Calculations on the (100) surface of Sr2NiMoO6 [I4/m] (on: cation) with r²SCAN (remark: with the H2O split) yield a H₂O adsorption energy at a metal or metalloid cation site of -2.13 eV.